Calculated properties

DFT-HSE06 run on Pt₂ZnGa₂, (100) surface slab, ~14 Å thick, indexed on the ordered crystal's axes finished: WF = 4.9 eV
DFT-r2SCAN run on YCu₂As₂(112̄0) slab (space group P3̄m1, trigonal), 4.0 Å thick film finished: WF = 4.4 eV